Computed values

ZrAl₂ZnN₄ [Pm] was studied in PBEsol, where its shortest distance from Zn to its first shell of neighbours equals 2.008 Å and its longest distance from Zn to its first shell of neighbours equals 2.037 Å.
Zn₂SSe [Cm] was studied in PBEsol, where its shortest distance from Zn to its first shell of neighbours equals 2.316 Å and its longest distance from Zn to its first shell of neighbours equals 2.441 Å.